Calculated properties

compound; symmetry; theory; result
GeTa₄O₁₂; I4̄; r²SCAN; "shear modulus 78 GPa; Young's modulus 201 GPa"
NiAuZn; P4mm; r2SCAN+rVV10; net moment 0.00 μB per atom
scheelite-type ScVO4; I41/a; r²SCAN; energy of formation -3.13 eV per atom
CsAg2VSe3S; Ama2; r²SCAN; volume 29.9 Å³ per atom